When CoCu₂Ni (P3m1, No. 156) is calculated with SevenNet-l3i5 (machine-learned potential), the polycrystalline shear modulus in the Voigt-Reuss-Hill approximation is 54.01 GPa, the Hill-averaged Young's modulus is 147.2 GPa, the elastic stiffness constant C11 is 263.0 GPa, the elastic stiffness constant C12 is 161.9 GPa, the elastic stiffness constant C13 is 116.4 GPa and the elastic stiffness constant C33 is 292.8 GPa.
We ran r²SCAN on a neutral gallium vacancy (5-fold site) in Ga₂N₈Sc₅Y (Cm, No. 8) (48-atom cell) and found that its average outward movement of the atoms coordinating the defect site is 0.180 Å and its largest host-atom relaxation distance is 0.425 Å.
We ran r²SCAN+SOC on PtTa₈ (100) (I4/mmm, No. 139) (9.6 Å film) and found that its average DOS within approximately ±0.2 eV of the Fermi level is 1.037 states/eV per atom.
When the (110) surface of Hf2Zr2TiN5 (I4mm) (6.7 Å film) is calculated with GGA-PBEsol, the average DOS within approximately ±0.2 eV of the Fermi level is 0.363 states/eV per atom.
When a bromine-on-sulfur substitution (site 1 of 2) in Pb₅S₂SeTe₂ (C2, No. 5) (1 in 6) is calculated with HSE, the computed maximum gap around the Fermi energy is 0.754 eV and the computed energy gap between occupied and unoccupied states is 0.000 eV.
When an antimony-on-copper substitution in Ag₂CuS₄Si (I-4, No. 82) (1 in 4) is calculated with HSE, the substitutional energy is -0.86 eV.
We ran PET-MAD-S 1.6 (machine-learned potential) on a neutral Br-on-Cl antisite (site 4 of 6) in FrBrCl3 (P1) (30-atom cell, from the pure elements) and found that its E_form is -0.08 eV.
When a sulfur-on-nitrogen substitution (next to 3 Hf and 3 Sc) in Hf₃N₈Sc₄Ta (R-3m, No. 166) (1 in 16) is calculated with TM, the average DOS within approximately ±0.4 eV of the Fermi level is 0.267 states/eV per atom.
We ran HSE on BrHK₂S (P2₁/m, No. 11) and found that its E_f is -1.28 eV/atom.
When a neutral cadmium vacancy (site 5 of 6) in Cd₆SSe₃Te₂ (Pm, No. 6) (24-atom cell) is calculated with HSE, the computed maximum gap around the Fermi energy is 1.317 eV and the computed energy gap between occupied and unoccupied states is 0.000 eV.
We ran HSE on a tellurium-on-arsenic substitution in chalcopyrite As₂SiZn (I-42d, No. 122) (1 in 16) (remark: doubtful: it includes the strain energy of another functional's geometry) and found that its substitutional energy is 1.60 eV.
We ran GGA-PBEsol on Al₄Co₅Ga (110) (P4/mmm, No. 123) (8.0 Å film) and found that its mean nearest-neighbor separation is 2.409 Å, its film thickness t from the outermost nuclear positions is 6.459 Å and its minimum distance between any two atoms is 2.363 Å.
When NTiZr₂ (010) (Immm, No. 71) (4.1 Å film) is calculated with vdW-DF-C09 (remark: doubtful: it includes the strain energy of another functional's geometry), the specific surface energy is 2.22 J/m².
When AgCa₂NRh (P4/mmm, No. 123) is calculated with GGA-PBEsol, the computed energy band gap is 0.00 eV.
We ran r²SCAN on a freestanding sheet of Bi₂F₁₂Zn and found that its conduction band minimum below the vacuum level is 8.06 eV.
When As substituting for O (4-fold site) in hexagonal Gd2O3 (P-3m1) (1 in 18) is calculated with r²SCAN, the total magnetic moment per cell is 85 μB and the max. atomic spin moment ms is 6.952 μB.